DFT results

Q: What does PBEsol give for rhombohedral GaAl2Ge in R3m?
A: The wavenumber of the lowest-lying optical phonon at the Brillouin zone centre (negative if imaginary) is 135.6 cm^-1.

Q: What does LDA give for Ra2SO in Imm2 (remark: doubtful: it includes the strain energy of another functional's geometry)?
A: The ΔE_f is -2.23 eV atom⁻¹.